crystal	space group	functional	E$_{g}$ used (HSE06+SOC) [eV]
Sr$_{3}$SnI$_{2}$	Fddd	r2SCAN's bands fitted to HSE06's (with spin-orbit coupling)	0.76